Calculated properties

PBEsol predicts that ordered PbHf₀.₅Ti₀.₅O₃ (P4/mmm) has a computed band gap of 2.27 eV. HSE06@PBE gives the (111) cubic SrF₂ surface (6.6 Å thick film) a computed smallest direct gap of 8.382 eV.